Computed values

With r2SCAN, we obtain for Nb2VN5 (C2/m) a volumetric mass density of 5.47 g cm⁻³, a decomposition energy ΔEd (compound minus competing phases) of 200 meV atom⁻¹, a cohesion energy of 6.04 eV per atom and an electronic density of states at the Fermi level N(EF) of 0.02 per eV per atom.
Calculations on Heusler Co2NbGa with r2SCAN yield a magnetization M of 0.50 μ_B/atom. When it is measured, the saturation moment per atom is 0.347 μB (at 4.2 or 5 K).
With HSEsol, we obtain for CsAgCl3 (I4/mmm) (no spin) a calculated minimum direct energy gap of 0.36 eV and a volumetric mass density of 4.16 g cm⁻³.
With HSE06, we obtain for Ba6N3Br2Cl (P-3m1) a calculated energy band gap of 1.91 eV.